Calculated properties

Task: estimate the DFT-r2SCAN result for a substitutional gold impurity at the hafnium site in monoclinic HfO2 [P2_1/c, no. 14] (spin magnetic moments of 0 and 1 μB in charge states +1 and 0, respectively, metastable in charge state 0) (remark: one charge is never the lowest (negative U); the host also self-traps holes; such barriers missed their lab check, and real ones can be far lower).
Answer: classical hole trapping barrier from configuration-coordinate potential energy curves, defect charge 0 before capture 0.00 eV and non-radiative hole-capture barrier by Marcus theory, starting from charge state 0 0.00 eV

Task: estimate the harmonic transition-state theory on rev-vdW-DF2 result for cleavage of fluorine from surface-bound NbF2, with NbF and F both staying adsorbed, on NbSi2(10-12) terminated by silicon (remark: this method missed its lab check on barriers; the saddle has no imaginary mode on a rigid slab).
Answer: log10 of the backward rate constant in site⁻¹ s⁻¹ at 300 °C and unit coverages 5.7

Q: What does RPBE//rev-vdW-DF2 give for the dissociation of adsorbed AlHF2 into adsorbed AlHF and F on Ir(111) (remark: this method puts whole depositions too far uphill; a bond is so stretched that an adsorbate may be little more than its pieces)?
A: The ΔE of reaction with adsorbates at infinite separation is 1.11 eV.

Q: What does transition-state theory on rev-vdW-DF2//r2SCAN+rVV10 give for the reaction O-H* + MoCl5 → O-MoCl4* + HCl at a full inhibitor layer of 1,2,4-triazole (bound by triazole + OH* → C2H2N3* + H2O; 2.7 per nm²) on amorphous Al2O3 film surface with an areal OH density of 7.2/nm² (at a gas pressure of 10 Pa, in a 1.11 nm² simulation cell) (remark: not checked against measurements; one patch of a glass that a learned potential made; the slab has a lower form; with estimated vibrations)?
A: The Arrhenius activation energy at 400 °C, relative to the adsorbed state is 1.30 eV, the decadic logarithm of the rate coefficient in s⁻¹ for reaction out of the adsorbed state at 400 °C is 3.5, the log10 of the reverse rate constant in s⁻¹ at 400 °C is 8.9 and the log10 of the reaction probability at 400 °C is -2.9.

Task: estimate the transition-state theory on RPBE//r2SCAN+rVV10 result for the ligand transfer F* + Hacac → acac* + HF, which hands acac to a top Sc atom (originally bonded to 5 F) on 5-fold site on the ScF3(100) surface (1.62 nm² supercell) (remark: r2SCAN+rVV10 missed its lab check on barriers; a higher saddle may lie on the way; a lower path may exist; the products lie above the transition state).
Answer: log10 of the kinetic constant in s⁻¹ for the adsorbed molecule passing over the barrier at 150 °C -3.5, log10 of the kinetic constant in s⁻¹ for the adsorbed molecule passing over the barrier at 250 °C -0.5 and log10 of the kinetic constant in s⁻¹ for the adsorbed molecule passing over the barrier at 350 °C 1.5

Task: estimate the HSE06+D3(BJ)//r2SCAN+rVV10 result for a 4-atom Ir cluster on α-cristobalite SiO2(101) with 4.9 F per nm² (unreacted with the surface) (remark: the same calculation in r2SCAN+rVV10 missed its lab check; rests on an intact structure that is metastable against reacting with the surface; the flat form isn't level).
Answer: energy of the heaped or upright form less the flat-lying form -1.16 eV

Task: estimate the r2SCAN+rVV10 result for the reaction Si-O + HF → Si-F + H-O of one molecule with one Si-O bond in amorphous carbon-doped silicon oxide (SiCOH) with a methyl/Si molar ratio of one third (represented by Si30C10O55H30) (at one 1.63 Å bond picked for a low product, with the attacked Si bonded to 3 O and 1 C, and the leaving O to 2 Si at an angle of 151° to the bond, in the product) (remark: the glass is a bond-switching model).
Answer: interatomic distance from the attacked Si center to the leaving-group O 4.14 angstrom, Si–F_mol distance at the attacked Si 1.61 angstrom, separation of the migrating hydrogen from the molecule-derived fluorine 1.89 angstrom and separation between the departing oxygen and the hydrogen being transferred 0.97 angstrom

Q: What does DFT-r2SCAN give for an unsupported 0.78-nm-thick nanosheet with (111) faces, made of AlRu [Pm-3m, no. 221] (9 atomic planes, top and bottom surfaces terminated by aluminum)?
A: The N(EF) is 0.456 states/(eV atom).

Task: estimate the B2GP-PLYP-D3(BJ)//ωB97X-D3(BJ) result for the gas-phase dissociation GaH(OiPr) → GaH + OiPr (remark: not checked against measurements).
Answer: BDE at 0 K 2.51 eV

Task: estimate the r2SCAN ΔSCF result for Al on Zn's site next to N on O's site in InGaZnO4 [P2/m] (Ga and Zn ordered in rows, charge 0, on the O site with 2 Ga at 1.89 to 1.90 Å and 2 Zn at 1.99 to 2.34 Å, atom: Ga with 1 N at 1.89 Å and 3 O at 1.89 to 1.90 Å, 1.9 Å from the defect) (remark: such values missed their lab check, which had only other elements).
Answer: ΔEB(Ga 2p) relative to the perfect crystal -0.30 eV, initial-state contribution to the Ga 2p core-level shift relative to the perfect crystal -0.16 eV and final-state contribution to the Ga 2p core-level shift relative to the perfect crystal -0.14 eV

Task: estimate the PBE0-D3(BJ)//ωB97X-D3(BJ) result for the gas-phase dissociation MeCH=NH → CH3CNH + H (parent molecule: ethanimine) (remark: not checked against measurements).
Answer: BDE at 0 K 3.89 eV

Q: What does HSE06-D3(BJ)//r2SCAN+rVV10 with a ωB97M-V cluster correction give for the reaction CH3* + H* → CH4(g) (recombinative desorption) at the two atoms of one dimer (Ge-CH3 and Ge-H) on H-terminated Ge(001)-(2×1) except at the reaction site (2.56 nm² supercell) (remark: r2SCAN+rVV10 missed its lab check on barriers)?
A: The forward reaction barrier, Ea,fwd is 2.74 eV and the Ea,rev (from adsorbed products) is 1.79 eV.